Simulation summary

- ordered In0.5Ga0.5P (Cm, monoclinic): DFT (PBEsol) mean atomic volume 22.7 A^3/atom
- ordered Ga0.75Al0.25P0.5As0.5 (Cm, monoclinic), (010)-oriented surface, thickness t = 3.9 Å: revPBE ionization energy 5.42 eV
- ordered Al0.25Ga0.75As0.75Sb0.25 (Pmm2, orthorhombic): DFT (PBEsol) (remark: doubtful) electron effective mass 0.04 m_e
- γ-GaSe (R3m, rhombohedral), substitutional Sb on the Se site (Sb_Se) (site 1 of 2), -1% (0001) epitaxial strain, dopant fraction 1/14: PBE+D3(BJ) unit cell dimension a 3.742 angstrom, length of lattice vector c 23.70 angstrom, doped-site bond distance d_avg, averaged over the 3 nearest neighbours 2.583 angstrom, atomic volume change ΔΩ/Ω_0 -1.226 %
- ErPt5 (Cmmm, orthorhombic): DFT (PBEsol) magnetization M 0.43 Bohr magnetons per atom
- HfSSe (P3m1, trigonal), 2D sheet, 1-layer slab: PBE+D3(BJ) energy of cleavage 0.41 J/m2
- C11b Cr2Al (I4/mmm), (110) surface, 8.4 Å film: DFT (PBE) (remark: doubtful) work function Φ 4.87 eV
- CsGaS2-mC16: rev-vdW-DF2 orientationally averaged effective hole mass (harmonic average) 2.147 m_e
- MoCr2Si6 (C222, orthorhombic), (001)-oriented surface, thickness t = 19.3 Å: r2SCAN meta-GGA (remark: doubtful: it includes the strain energy of another functional's geometry) surface energy per unit area 2.01 J/m2
- B2NP (P3m1, trigonal), neutral N-on-P antisite defect (N_P), 36-atom supercell, elemental reference states: r2SCAN meta-GGA (remark: doubtful: it includes the strain energy of another functional's geometry) defect formation enthalpy ΔH_f -1.91 eV
- AuCu3-type YIn3 (Pm-3m), (111) surface, 5.3 Å film: r²SCAN+rVV10 work function Φ 3.60 eV
- Li2SrGeS4 (I-42m, tetragonal), substitutional Al on the Ge site (Al_Ge), +0.8% (001) epitaxial strain, dopant fraction 1/4: PET-MAD-S 1.6 (machine-learned potential) energy of substitution -1.04 eV